First-principles data

Crystal & System & Functional & Remark & Harmonic vibrational wavenumber ν̃ [cm-1] \\
\hline
alpha-cristobalite SiO2 (101) surface carrying 4.9 × 10¹⁴ single silanols/cm² & gain peak (mostly the antisymmetric C-H stretch of CH3 bonded to C) in the infrared difference spectrum (after less before, reacting groups only, field normal to the surface, 20 cm-1 line width) of the step O-SiMe3* + ZnEt2 → O-ZnEt* + SiMe3Et (earlier: SiMe3(NMe2) binds at O-H and loses NMe2 as HNMe2), cell area 1.6 nm² & r2SCAN+rVV10 & such values missed their lab check in r2SCAN+rVV10; the product may have lower forms & 3060 \\